Calculated properties

According to r²SCAN, Ni14GaSb [P4/mmm] (remark: the magnetic order is undecided) has a net magnetization of 0.49 Bohr magnetons per atom. According to r²SCAN, Pd<sub>7</sub>Al<sub>8</sub> [Pm-3m, No. 221] has a net magnetization of 0.00 Bohr magnetons per atom.